First-principles data

Crystal  Case  Method  Remark  E_B(Ga 2p3/2) − E_B(substrate Ga 2p3/2) [eV]
am-InGaZnO4 with a surface OH concentration of 6.9 per nm²  surface Ga atom (bonded to 5 O; 4.4 Å below the adsorbate-free surface's top heavy atom) beside reacted SiMe3Cl (split into C3H9Si (on O) and Cl (on In)), coverage 0.86 per nm²  PBEsol ΔSCF on r2SCAN+rVV10 geometries  its lab check passed, but had no case like this; one small patch, and a learned potential made the glass; the surface is metastable, as it has a lower form; other products may be lower  0.31